amorphous indium gallium zinc oxide with an atomic ratio of In:Ga:Zn = 2:3:1, O atom (bonded to 3 Ga; 3.65 Å from the defect) at interstitial H (charge +1; as a hydroxyl; nearest metals Ga at 2.6 Å, Zn at 2.6 Å, Ga at 2.6 Å, Ga at 2.9 Å and Ga at 3.3 Å) / LAK on r²SCAN geometries (remark: such values missed their lab check; a learned potential made the glass) / ¹⁷O quadrupolar coupling constant C_Q: 5.52 MHz
aminated monoclinic HfO2(001), with 3.8 bridging NH2 and 3.8 bridging OH per nm², band of the bend of OH bonded to two Hf (the lower in wavenumber of 2 such; 4 modes per cell), cell area 1.1 nm² / rev-vdW-DF2 (remark: not checked against measurements) / out-of-plane IR intensity per cell: 56 km/mol
amorphous SiO2 surface with an OH density of 4.1 nm⁻², reaction O-H* + Ru(EtCp)2 → O-Ru(EtCp)* + EtCpH (Ru(EtCp)2 = bis(ethylcyclopentadienyl)ruthenium) at a full inhibitor layer of 1,2,4-triazole (bound by triazole + OH* → C2H2N3* + H2O; 3.4 per nm²), less one molecule per cell,, 1.45 nm² supercell / ωB97M-V//r²SCAN+rVV10 (remark: not checked against measurements; one patch of a glass that a learned potential made; the slab has a lower form) / transition-state energy relative to the separated reactants: 1.44 eV / activation energy Ea referenced to the adsorbed state: 2.41 eV / ΔEr for forming the adsorbed products from the non-interacting reactants: 0.49 eV / reaction energy between isolated reactants and isolated products: 1.76 eV
corundum (alumina), palladium incorporated on the aluminum sublattice (PdAl), total magnetic moment 1 μB for q = 0 and 2 μB for q = -1 / HSE06 (remark: the carrier changes its orbital on the way; from an extrapolated curve; such barriers missed their lab check, and real ones can be far lower) / classical activation energy for hole capture at charge -1, from the CC diagram: 0.88 eV